When the reaction Si-CH3 + H2S → Si-SH + CH4 of one molecule with one Si-CH3 bond in organosilicate glass (SiCOH) with one methyl group to each Si (modelled as Si22C22O33H66) (at one 1.85 Å bond picked for a low product, with the attacked Si bonded to 2 O and 2 C, and the leaving C to 3 H and 1 Si at angles of 111°, 111° and 112° to the bond) is calculated with r2SCAN+rVV10 (remark: this method missed its lab check on reaction energies; the glass is a bond-switching model), the free energy of reaction (each gas at 1 bar, with the by-product removed to the gas, 25 °C) is -0.68 eV, the free energy of reaction (each gas at 1 bar, with the by-product removed to the gas, 400 °C) is -0.61 eV and the free energy of reaction (each gas at 1 bar, with the by-product removed to the gas, 900 °C) is -0.50 eV.

When the reaction Si-C + H2 → Si-H + H-C of one molecule with one Si-C bond in a-SiCN:H with 21 at.% H (modeled as Si46N32C26H28) (scissile bond 2.03 Å, one site picked for a low-lying TS, Si reaction center bound to 2 N and 2 C, departing C bound to 4 Si at 112°, 121° and 131° from the scissile bond) is calculated with r2SCAN+rVV10 (remark: this method missed its lab check on reaction energies; the glass is a bond-switching model; this glass's gap and easiest reactions may be those of defects), the free energy of reaction (each gas at 1 bar, 25 °C) is 0.21 eV, the free energy of reaction (each gas at 1 bar, 400 °C) is 0.74 eV and the free energy of reaction (each gas at 1 bar, 900 °C) is 1.46 eV.

When the reaction Si-N + HCl → Si-Cl + H-N of one molecule with one Si-N bond in amorphous Si4O5N2 network (one site selected as typical, initial bond length 1.73 Å, attacked Si linked to 2 O and 2 N, leaving-group N to 3 Si at 107° and 129° to the bond being broken) is calculated with r2SCAN+rVV10 (remark: this method missed its lab check on reaction energies; a learned potential made the glass; the attacked bond doesn't fully break), the free energy of reaction (each gas at 1 bar, 25 °C) is 1.74 eV, the free energy of reaction (each gas at 1 bar, 400 °C) is 2.34 eV and the free energy of reaction (each gas at 1 bar, 900 °C) is 3.13 eV.

We ran r2SCAN+rVV10 on the reaction Si-H + HBr → Si-Br + H2 of one molecule with one Si-H bond in hydrogenated amorphous silicon, with 10% H (modelled as H12Si108) (at one 1.5 Å bond picked as typical, with the attacked Si bonded to 2 H and 2 Si, and the leaving H to 1 Si) (remark: this method missed its lab check on reaction energies; a learned potential made the glass; some cells of the glass have a lower form; the molecule splits at another bond first) and found that its free energy of reaction (each gas at 1 bar, with the by-product removed to the gas, 25 °C) is -0.20 eV, its free energy of reaction (each gas at 1 bar, with the by-product removed to the gas, 400 °C) is -0.10 eV and its free energy of reaction (each gas at 1 bar, with the by-product removed to the gas, 900 °C) is 0.00 eV.